Computed values

## CH₃ adsorbed on the Ir(111) surface with 1.9 preadsorbed EtCp ligands per nm², slab area 1.61 × 10⁻¹⁴ cm² per cell
r²SCAN+rVV10//rev-vdW-DF2 results
remark: the same calculation in rev-vdW-DF2 missed its lab check on clean surfaces; the clean surface's cell may differ in width
adsorption energy penalty vs. the clean surface (positive = weaker binding): 0.15 eV

## H* on Mo(110) with 1.7 pre-adsorbed (CH₃)₃CN* per nm², slab area 1.75 × 10⁻¹⁴ cm² per cell
RPBE//rev-vdW-DF2 results
remark: the same calculation in rev-vdW-DF2 missed its lab check on clean surfaces; the clean surface's cell may differ in width
adsorption energy penalty vs. the clean surface (positive = weaker binding): -0.05 eV

## COOH adsorbate on the Ru(0001) slab with a pre-existing adlayer of 1.9 Cp rings/nm², slab area 1.59 × 10⁻¹⁴ cm² per cell
RPBE//rev-vdW-DF2 results
remark: the same calculation in rev-vdW-DF2 missed its lab check on clean surfaces; the clean surface's cell may differ in width
adsorption energy penalty vs. the clean surface (positive = weaker binding): 0.07 eV

## Al(CH₃)₃ on Al-terminated θ-CuAl₂(001) with 5.5 preadsorbed Cl atoms per nm², slab area 1.46 × 10⁻¹⁴ cm² per cell
rev-vdW-DF2 results
remark: this method missed its lab check on clean surfaces; the surface itself rearranges; the layer rearranges into a higher form than its reference, and a lower one may exist; it binds differently on the clean surface
adsorption energy penalty vs. the clean surface (positive = weaker binding): 0.12 eV

## NH₃ adsorbed on the Rh(111) surface with 1.9 preadsorbed EtCp ligands per nm², slab area 1.57 × 10⁻¹⁴ cm² per cell
RPBE//rev-vdW-DF2 results
remark: the same calculation in rev-vdW-DF2 missed its lab check on clean surfaces; the clean surface's cell may differ in width
adsorption energy penalty vs. the clean surface (positive = weaker binding): 0.55 eV

## adsorbed Si₂H₆ on the Ni/Si-terminated (111) surface of NiSi at a cyclopentadienyl precoverage of 1.9 nm⁻², slab area 1.54 × 10⁻¹⁴ cm² per cell
r²SCAN+rVV10//rev-vdW-DF2 results
remark: the same calculation in rev-vdW-DF2 missed its lab check on clean surfaces; an adsorbed state may be short-lived; the clean surface's cell may differ in width; it binds differently on the clean surface
adsorption energy penalty vs. the clean surface (positive = weaker binding): 0.13 eV